According to scalar-relativistic r²SCAN, the isolated neutral Sb–Sb diatomic system (lowest-energy state found, zero impact parameter, as a function of c.m. collision energy) (remark: not checked against measurements) has a minimum internuclear distance at a collision energy of 1000 eV of 0.736 Å and a minimum internuclear distance at a collision energy of 3000 eV of 0.531 Å.

At the scalar-relativistic ωB97M-V level, the Na + Ag system (two neutral atoms in free space) (lowest-energy state found, zero impact parameter, as a function of c.m. collision energy) (remark: not checked against measurements) shows a minimum internuclear distance at a collision energy of 1 eV of 1.870 Å, a minimum internuclear distance at a collision energy of 3 eV of 1.723 Å, a minimum internuclear distance at a collision energy of 10 eV of 1.487 Å, a minimum internuclear distance at a collision energy of 30 eV of 1.246 Å, a minimum internuclear distance at a collision energy of 100 eV of 0.977 Å and a minimum internuclear distance at a collision energy of 300 eV of 0.727 Å.

At the scalar-relativistic LDA level, the Sc + Ir system (two neutral atoms in free space) (lowest-energy state found, zero impact parameter, as a function of c.m. collision energy) (remark: not checked against measurements; lacks spin-orbit coupling, which matters here) shows a minimum internuclear distance at a collision energy of 1 eV of 1.504 Å, a minimum internuclear distance at a collision energy of 3 eV of 1.472 Å, a minimum internuclear distance at a collision energy of 10 eV of 1.390 Å, a minimum internuclear distance at a collision energy of 30 eV of 1.254 Å and a minimum internuclear distance at a collision energy of 100 eV of 1.048 Å.

At the scalar-relativistic CCSD(T) level, the Al + I system (two neutral atoms in free space) (lowest-energy state found, zero impact parameter, as a function of c.m. collision energy) (remark: not checked against measurements; less sure, as one determinant describes the pair poorly) shows a minimum internuclear distance at a collision energy of 1000 eV of 0.549 Å.

According to scalar-relativistic MP2, the Ga + Bi system (two neutral atoms in free space) (lowest-energy state found, zero impact parameter, as a function of c.m. collision energy) (remark: not checked against measurements) has a minimum internuclear distance at a collision energy of 300 eV of 0.931 Å.

According to scalar-relativistic MP2, the Ni + Re system (two neutral atoms in free space) (lowest-energy state found, zero impact parameter, as a function of c.m. collision energy) (remark: not checked against measurements; lacks spin-orbit coupling, which matters here) has a minimum internuclear distance at a collision energy of 30 eV of 1.291 Å.

According to scalar-relativistic Hartree-Fock, an isolated pair of neutral Sr and Sn atoms (lowest electronic state found, head-on collision, by centre-of-mass energy) (remark: not checked against measurements) has a minimum internuclear distance at a collision energy of 1000 eV of 0.694 Å and a minimum internuclear distance at a collision energy of 3000 eV of 0.4868 Å.

According to scalar-relativistic MP2, the Mo + Sb system (two neutral atoms in free space) (lowest-energy state found, zero impact parameter, as a function of c.m. collision energy) (remark: not checked against measurements) has a minimum internuclear distance at a collision energy of 1 eV of 2.053 Å, a minimum internuclear distance at a collision energy of 3 eV of 1.945 Å, a minimum internuclear distance at a collision energy of 100 eV of 1.222 Å, a minimum internuclear distance at a collision energy of 300 eV of 0.953 Å, a minimum internuclear distance at a collision energy of 1000 eV of 0.705 Å and a minimum internuclear distance at a collision energy of 3000 eV of 0.504 Å.

At the scalar-relativistic PBE0 level, an isolated pair of neutral W atoms (lowest electronic state found, head-on collision, by centre-of-mass energy) (remark: not checked against measurements; lacks spin-orbit coupling, which matters here) shows a minimum internuclear distance at a collision energy of 1 eV of 1.705 Å, a minimum internuclear distance at a collision energy of 3 eV of 1.656 Å, a minimum internuclear distance at a collision energy of 10 eV of 1.546 Å, a minimum internuclear distance at a collision energy of 30 eV of 1.394 Å and a minimum internuclear distance at a collision energy of 100 eV of 1.184 Å.

According to scalar-relativistic PBE0, the Mg + In system (two neutral atoms in free space) (lowest-energy state found, zero impact parameter, as a function of c.m. collision energy) (remark: not checked against measurements) has a minimum internuclear distance at a collision energy of 1000 eV of 0.520 Å and a minimum internuclear distance at a collision energy of 3000 eV of 0.3496 Å.

At the scalar-relativistic r²SCAN level, the Cl + Ir system (two neutral atoms in free space) (lowest-energy state found, zero impact parameter, as a function of c.m. collision energy) (remark: not checked against measurements; lacks spin-orbit coupling, which matters here) shows a minimum internuclear distance at a collision energy of 1 eV of 1.660 Å, a minimum internuclear distance at a collision energy of 3 eV of 1.602 Å, a minimum internuclear distance at a collision energy of 10 eV of 1.472 Å, a minimum internuclear distance at a collision energy of 30 eV of 1.291 Å and a minimum internuclear distance at a collision energy of 100 eV of 1.053 Å.

According to scalar-relativistic LDA, an isolated pair of neutral Si and Tc atoms (lowest electronic state found, head-on collision, by centre-of-mass energy) (remark: not checked against measurements) has a minimum internuclear distance at a collision energy of 1 eV of 1.597 Å, a minimum internuclear distance at a collision energy of 3 eV of 1.546 Å, a minimum internuclear distance at a collision energy of 10 eV of 1.422 Å, a minimum internuclear distance at a collision energy of 30 eV of 1.236 Å, a minimum internuclear distance at a collision energy of 100 eV of 0.993 Å and a minimum internuclear distance at a collision energy of 300 eV of 0.758 Å.